Simulation summary

triclinic MnTiF6 (#2), -3% biaxial strain in the (010) plane, other dimensions held / BLYP (remark: doubtful) / electron band mass 3.18 m_0